{"formula": "low-density amorphous InGaZnO4 (4.75 g/cm³)", "case": "O atom (neighbours Zn at 1.99 Å (which has 3 O), Zn at 2.05 Å (3 O), In at 2.16 Å (5 O), In at 2.17 Å (5 O); 2.8 Å from the defect) at an O vacancy (charge 0; the missing O was bonded to 1 In and 3 Zn; nearest metals Zn at 1.6 Å, In at 1.6 Å, Zn at 2.3 Å, Zn at 3.0 Å and Zn at 3.1 Å)", "xc": "LAK on r2SCAN geometries", "remark": "such values missed their lab check; a learned potential made the glass; includes a lasting rearrangement of the glass", "quadrupole coupling C_Q of ¹⁷O [MHz]": -2.75, "field-gradient asymmetry η": 0.82}